DFT results

Cd2Be5Te7 (R3m, No. 160); DFT (r2SCAN); formation enthalpy: -0.42 eV per atom
CdRhNiIn (F-43m, No. 216); hybrid DFT (HSE06); formation enthalpy: -0.29 eV per atom